DFT results

Compound; Symmetry; Method; Computed band gap [eV]
Zn3S2Se; R3m; TASK; 3.3